formula, space group, case, method, average distance between the defect Si atom and 3 neighboring O atoms [angstrom], net μ_spin [μB]
HfO2, Pca21, "Si–vacancy defect pair (Si_Hf–Va_O), charge +1, at a 4-fold site of O, C1 symmetry", r2SCAN, 1.767, 1